## ordered AlP0.5Sb0.5 [I-42d], Se_Sb center, sublattice concentration 1/10
r2SCAN results
length of lattice vector a: 5.803 angstrom
c-axis lattice parameter: 11.52 angstrom
average distance from the impurity site to the 4 nearest atoms: 2.594 angstrom
atomic volume change ΔΩ/Ω0: -1.257 %

## Sc12Ir2TeSe3 [P-6]
PET-OMAD-S (machine-learned potential) results
isotropic aggregate VS: 2.507 km s⁻¹
Debye temperature derived from elastic moduli: 307.3 K

## Nb4 W5 [I4/mmm]
r2SCAN+D3(BJ)-ATM results
average volume per atom: 17 Å^3/atom

## KSrBrI2 [Cmcm], neutral K-on-Sr antisite, 30-atom cell, from the pure elements
r2SCAN+rVV10 results
remark: doubtful: it includes the strain energy of another functional's geometry
defect formation energy: 3.6 eV

## As2 Nb1 Si2 Ti1 [P4mm], Mo_Ti center, sublattice concentration 1/4
PET-OMat-S (machine-learned potential) results
substitution energy: 0.7 eV

## Mo1 V1 [Pmmn]
PBEsol results
DOS near EF (about ±0.4 eV): 0.845 states/eV per atom
isotropic shear modulus μ (Hill approximation): 82.71 GPa
polycrystalline Young's modulus (Hill): 222.6 GPa
isotropic Poisson ratio (VRH): 0.345

## Mo1 Ta1 W1(100) surface [Fmm2], t_film = 7.9 Å
EAM (force field) results
surface energy per unit area: 2.6 J m-2

## Al3 Si2 Y2(100) surface [C2/m], t_film = 19.8 Å
HISS results
calculated band gap Eg: 0.0 eV

## NbNi2Al5 [I4/mmm]
r2SCAN+rVV10 results
DOS near EF (about ±0.2 eV): 0.264 states/eV per atom

## stannite copper cobalt tin selenide, Pb_Cu center, sublattice concentration 1/8
PBEsol results
remark: doubtful
total spin magnetic moment of the cell: 0.000 Bohr magnetons
max. atomic spin moment ms: 1.714 Bohr magnetons

## chalcopyrite CuInS2 [I-42d], Ru substituting for In, 1 in 8
r2SCAN+D3(BJ) results
total spin magnetic moment of the cell: 1 Bohr magnetons
max. atomic spin moment ms: 0.720 Bohr magnetons

## N2 S1 Zr3 [P6_3/mmc], C_S center, sublattice concentration 1/6
r2SCAN+SOC results
DOS near EF (about ±0.4 eV): 0.346 states/eV per atom

## Au2 Ba1 Ga2 Hf1(11-20) surface [P-6m2], t_film = 6.7 Å
WC results
DOS near EF (about ±0.2 eV): 0.497 states/eV per atom

## Ti3SnC [P4/mbm], (100) surface, 11.8 Å film
PBEsol results
calculated band gap Eg: 0.0 eV

## Mn1 S4 Y2 [Cmc2_1], N_S center (site 4 of 4), sublattice concentration 1/16
PBEsol+DMFT results
remark: not the ground state
maximum PM-phase persistent d-shell moment: 4.758 Bohr magnetons
largest unscreened (instantaneous) d-shell local moment: 4.784 Bohr magnetons

## Ca4RhAg3 [R-3m], (10-10) surface, 4.4 Å film
LDA results
remark: doubtful: it includes the strain energy of another functional's geometry
surface energy per unit area: 1.0 J m-2

## Zr3NbBi [C2/m], (001) surface, 11.0 Å film
r2SCAN+SOC results
remark: doubtful: it includes the strain energy of another functional's geometry
surface energy per unit area: 0.7 J m-2

## Bi1 Mg1 Rb1 [P4/nmm]
PBEsol results
average volume per atom: 35 Å^3/atom

## Mo1 N2 Nb1 [Pmma], V_Mo× center, pure-element reservoirs, 32-atom supercell
HSE06 results
remark: doubtful: it includes the strain energy of another functional's geometry
defect formation energy: 1.7 eV

## Ag5 Au5 Ba2 [Pmmm]
r2SCAN results
heat of formation: -0.4 eV/atom

## Sb2Se2Te [R-3m], V substituting for Sb, 1 in 14
r2SCAN results
remark: doubtful: it includes the strain energy of another functional's geometry
substitution energy: -1.3 eV

## Fe3 Pt1 [Pm-3n], V_Fe× center, supercell of 32 atoms
r2SCAN+rVV10 results
DOS near EF (about ±0.4 eV): 0.506 states/eV per atom
spin polarization near the Fermi level: -48.45 %
total spin magnetic moment of the cell: 71.37 Bohr magnetons
max. atomic spin moment ms: 3.221 Bohr magnetons

## In1 Mg14 Sn1 [P4/mmm], Cd_Mg center (site 2 of 5), sublattice concentration 1/28
PBEsol results
DOS near EF (about ±0.4 eV): 0.400 states/eV per atom

## B1 Bi1 S4 Sr1 [C2/m]
PBEsol results
hole effective mass (harmonic mean over directions): 0.579 m0

## Cr1 S6 Sb2 [C2/m], two-dimensional crystal, 1-layer
rVV10 results
vacuum work function: 5.8 eV

## BaPdCuSi [R3m], (11-20) surface, 4.2 Å film
PBEsol results
DOS near EF (about ±0.2 eV): 0.855 states/eV per atom

## YScIr [P-62m], (10-10) surface, 12.2 Å film
vdW-DF-C09 results
remark: doubtful: it includes the strain energy of another functional's geometry
surface energy per unit area: 1.6 J m-2

## Ba2 Se4 Ti1, (100) thin film, ~7 Å thick, indexed on the ordered crystal's axes
HSE06 results
remark: doubtful: this k-mesh is coarse for a metal
E_vac − E_VBM: 4.5 eV

## Ba2 Ga10 Ir1 Rh3 [Cm]
PBEsol results
heat of formation: -0.6 eV/atom

## LaZnPO [P4/nmm]
PBEsol results
heat of formation: -1.9 eV/atom

## B-ditantalum pentoxide, Zn_Ta center, sublattice concentration 1/12
PBEsol results
substitution energy: 11.3 eV

## TiMn2S6, neutral Mn vacancy in a sheet, 27-atom cell
PBEsol results
remark: doubtful: the moment doesn't fit the electron count, so bands are partly filled on this k-mesh
DOS near EF (about ±0.4 eV): 0.364 states/eV per atom
spin polarization near the Fermi level: -18.09 %
total spin magnetic moment of the cell: 13.41 Bohr magnetons
max. atomic spin moment ms: 2.589 Bohr magnetons